1. Al1 In1 Nb2 O8 [P2]: DFT-HSE06 average nearest-neighbor distance around In (CN = 6) 2.136 Å, average nearest-neighbor distance around Al (CN = 6) 1.955 Å
2. Au1 In1 O6 Sc2 [P-1]: DFT-r2SCAN average nearest-neighbor distance around In (CN = 6) 2.169 Å